Computed values

At the HSE06 at r²SCAN's lattice level, a B-for-Ga substitution next to interstitial N (B_Ga–N_i) in hexagonal GaN (charge 0, Cs symmetry, local vibrational mode: the 2nd highest of 10, shared by the defect's N and B) shows a ν_harm of 981 cm^-1. According to PBEsol at r²SCAN's lattice, Si on In's site next to Zn on Ga's site in CuAu-I ordered InGaAs2 in P-4m2 (In and Ga in alternate (001) planes (the real alloy is mostly random), charge 0, C1 symmetry, local vibrational mode: the highest of 3) has a harmonic frequency calculated in the 64-atom host supercell with one k-point of 357 cm^-1.